DFT results

When a Ga atom (bonded to 4 O; 3.59 Å from the defect) at interstitial H (charge +1; as a hydroxyl; nearest metals Zn at 2.4 Å, Zn at 2.5 Å, Zn at 2.5 Å, In at 2.7 Å and Ga at 2.9 Å) in amorphous InGaZnO4 is calculated with LAK on r2SCAN geometries (remark: such values missed their lab check; a learned potential made the glass; the sign means little, as η is near 1), the quadrupole coupling C_Q of ⁷¹Ga is -17.1 MHz.

We ran LAK on r2SCAN geometries on a Ga atom (bonded to 5 O; to 4 O without the defect; 3.92 Å from the defect) at an O vacancy holding one H (charge -1; as H on metal; the missing O was bonded to 1 In, 1 Ga and 1 Zn; nearest metals Zn at 1.5 Å, Ga at 1.6 Å, In at 2.4 Å, Ga at 3.1 Å and Zn at 3.3 Å) in amorphous In-Ga-Zn-O (In:Ga:Zn = 1:3:2) (remark: such values missed their lab check; a learned potential made the glass; the structure isn't a minimum in HSE06; metals trap two of the electrons, and in HSE06 such forms are almost never as stable as charge +1; the sign means little, as η is near 1) and found that its quadrupole coupling C_Q of ⁷¹Ga is 9.0 MHz.